Computed values

DFT-r2SCAN gives the (130) surface plane of Ti5VNi4 (P4/m) an E_surf of 2.01 J m⁻².